Simulation summary

Compound & System & Method & Remark & Stable charge state for EF from EV to EC in Si0.5Ge0.5 [e] \\
\hline
near-interface V_O, SiO2 on Si-strained Si0.5Ge0.5(001) & 0.3 Å into the Si0.5Ge0.5 from interface 1, at a site bonded to 2 Si & HSE06 & one site in one model; shallow levels aren't counted & 0.00 \\
Cl-decorated Si dangling bond with one back bond each to Ge, O and Si near the interface of the HfO2/SiO2 stack with Si0.5Ge0.5(001) coherently strained to Si & 0.6 Å into the Si0.5Ge0.5 from interface 1, the upper (001) face of Si0.5Ge0.5 against SiO2 & HSE06 & one site in one model; shallow levels aren't counted; a lower structure may be missing & 0.00 \\